Simulation summary

HSE predicts that Ba2TiO4 (P21/c) has a length of lattice vector a of 6.165 Å, a cell length b of 7.671 Å, a length of lattice vector c of 11.87 Å and an angle between the a and c axes of the conventional cell of 117.4 degrees. r²SCAN+rVV10 predicts that GeSb₄Te₇ (P3m1, no. 156) has a length of lattice vector a of 8.536 Å and a length of lattice vector c of 24.13 Å. GGA-PBEsol predicts that Ga substituting for Co in ScCo4Al (F-43m) (1 in 16) has a length of lattice vector a of 6.687 Å, a mean dopant-site bond length (CN = 6) of 2.377 Å and a relative change in volume per atom of 1.744 %. HSE predicts that Bi₄O₁₁V₂ (P-1, no. 2) has a length of lattice vector a of 5.748 Å, a cell length b of 5.753 Å and a length of lattice vector c of 8.264 Å. r²SCAN gives Sr-site Ru (Ru_Sr) in cubic perovskite FeO₃Sr (1/8 substitution) a length of lattice vector a of 3.852 Å and a relative change in volume per atom of 1.902 %. r²SCAN gives Sn substituting for Sb in Sr2PtNSb (P4/mmm) (1 in 6) a length of lattice vector a of 5.724 Å, a length of lattice vector c of 3.765 Å, a mean dopant-site bond length (CN = 8) of 3.430 Å and a relative change in volume per atom of 0.215 %. r²SCAN predicts that O-site Cl (Cl_O) (site 3 of 4) in Mg₃O₇Zn₄ (C2, no. 5) (1/14 substitution) has a length of lattice vector a of 10.33 Å, a cell length b of 4.644 Å, a length of lattice vector c of 7.351 Å, a mean dopant-site bond length (CN = 4) of 2.423 Å and a relative change in volume per atom of 5.593 %. GGA-PBEsol predicts that GaPdU (P-62m, no. 189) has a length of lattice vector a of 6.763 Å, a length of lattice vector c of 4.193 Å, a mass density of 12.42 g cm⁻³, a mean distance to the closest neighbouring atom of 2.727 Å and a minimum atomic pair distance r_min of 2.640 Å. r²SCAN+D3(BJ) gives NbS₆Se₂W₃ (Imm2, no. 44) a length of lattice vector a of 3.245 Å, a cell length b of 24.88 Å and a length of lattice vector c of 5.615 Å. HSE predicts that C-site Ge (Ge_C) (site 1 of 2) in C₃N₆Y₂ (C2/m, no. 12) (1/9 substitution) has a length of lattice vector a of 14.33 Å, a cell length b of 3.753 Å, a length of lattice vector c of 5.328 Å, a mean dopant-site bond length (CN = 2) of 1.667 Å and a relative change in volume per atom of 1.798 %. r²SCAN predicts that Sn-site In (In_Sn) in Bi₂O₆SnSr (R3, no. 146) (1/4 substitution) has a length of lattice vector a of 5.959 Å, a length of lattice vector c of 15.44 Å, a mean dopant-site bond length (CN = 6) of 2.224 Å and a relative change in volume per atom of 1.206 %. GGA-PBEsol gives Al-site C (C_Al) in Al₆Ge₅ (R-3c, no. 167) (8.33% C-doped) a length of lattice vector a of 11.15 Å, a length of lattice vector c of 11.69 Å, a mean dopant-site bond length (CN = 5) of 2.137 Å and a relative change in volume per atom of -5.011 %. rVV10 gives vanadium-site Lu (Lu_V) (5-fold site) in O₅V₂ (P-1, no. 2) (1/8 substitution) a length of lattice vector a of 4.074 Å, a cell length b of 6.863 Å, a length of lattice vector c of 6.831 Å, a mean dopant-site bond length (CN = 5) of 2.179 Å and a relative change in volume per atom of 0.473 %. r²SCAN gives Ga₄Pt₃SnSr₂ (P-4m2, no. 115) a length of lattice vector a of 4.361 Å and a length of lattice vector c of 10.88 Å. r²SCAN gives CdFRaSb (P4/nmm, no. 129) a length of lattice vector a of 4.689 Å and a length of lattice vector c of 10.02 Å. r²SCAN gives C-site Sn (Sn_C) (site 3 of 3) in 6H-CSi (P6₃mc, no. 186) (1/24 substitution) a length of lattice vector a of 3.111 Å, a length of lattice vector c of 15.45 Å and a relative change in volume per atom of 4.500 %. r²SCAN predicts that Ti3WIr2 (P4/mmm) has a length of lattice vector a of 3.124 Å, a length of lattice vector c of 9.323 Å, a mass density of 12.99 g cm⁻³, a mean distance to the closest neighbouring atom of 2.679 Å and a minimum atomic pair distance r_min of 2.669 Å. r²SCAN gives Cu-site Sb (Sb_Cu) in stannite-type CdCu₂SnTe₄ (1/8 substitution) a length of lattice vector a of 6.356 Å, a length of lattice vector c of 12.56 Å, a mean dopant-site bond length (CN = 4) of 2.989 Å and a relative change in volume per atom of 4.870 %. r²SCAN+D3(BJ) predicts that Zr-site Sc (Sc_Zr) (site 1 of 2) in Pt₂Se₇TeZr₂ (P3m1, no. 156) (1/6 substitution) has a length of lattice vector a of 3.805 Å, a length of lattice vector c of 22.41 Å, a mean dopant-site bond length (CN = 6) of 2.696 Å and a relative change in volume per atom of -2.142 %. r²SCAN predicts that P-site As (As_P) (next to 2 Ga and 2 In) in Ga₅In₃P₂Sb₆ (Pmm2, no. 25) (1/4 substitution) has a length of lattice vector a of 4.327 Å, a cell length b of 4.337 Å, a length of lattice vector c of 24.67 Å, a mean dopant-site bond length (CN = 4) of 2.611 Å and a relative change in volume per atom of 0.655 %. r²SCAN gives In-site Pb (Pb_In) in AlIn₂N₆Sc₃ (P2/m, no. 10) (1/4 substitution) a length of lattice vector a of 5.562 Å, a cell length b of 3.182 Å, a length of lattice vector c of 7.845 Å, a mean dopant-site bond length (CN = 6) of 2.386 Å and a relative change in volume per atom of 2.331 %. r²SCAN predicts that Sn substituting for Hf in HfTaN2 (P-3m1) (1 in 9) has a length of lattice vector a of 3.004 Å, a length of lattice vector c of 5.904 Å, a mean dopant-site bond length (CN = 6) of 2.535 Å and a relative change in volume per atom of 1.685 %. GGA-PBEsol predicts that Al₇Ni₂Ru₅ (P4/mmm, no. 123) has a length of lattice vector a of 2.973 Å and a length of lattice vector c of 20.29 Å. r²SCAN predicts that Ni-site Pd (Pd_Ni) in Cu₃Ni (I4/mmm, no. 139) (1/8 substitution) has a length of lattice vector a of 3.589 Å, a length of lattice vector c of 7.014 Å, a mean dopant-site bond length (CN = 12) of 2.567 Å and a relative change in volume per atom of 1.486 %.